{"compound": "Ti3AlN2", "space_group": "P63/mmc", "system": "Mo substituting for Ti (6-fold site), 1 in 24", "method": "SevenNet-0 (machine-learned potential)", "substitution energy E_sub [eV]": 2.8}
{"compound": "trigonal TiPdTe4", "space_group": "P-3m1", "system": "nickel-on-palladium substitution (Ni_Pd), sublattice concentration 1/4", "method": "rVV10", "substitution energy E_sub [eV]": 0.2}